DFT results

Task: estimate the r²SCAN result for Ir₂BaO₅ in #14.
Answer: crystallographic density D_x 9.30 g/cm3, energy relative to competing phases 70 meV atom⁻¹ and atomisation energy per atom 5.24 eV per atom